Simulation summary

Q: What does r²SCAN+U give for CuGe7V8O32 (#8)?
A: The largest atomic moment is 0.83 μB, the magnetisation is 0.00 T and the lead of parallel spins over the best other order is -11 meV per magnetic atom.